Simulation summary

PbTi₂SnO₆ (space group Amm2, orthorhombic) by r2SCAN+U -> calculated smallest valence-to-conduction band separation at the same k-point 1.80 eV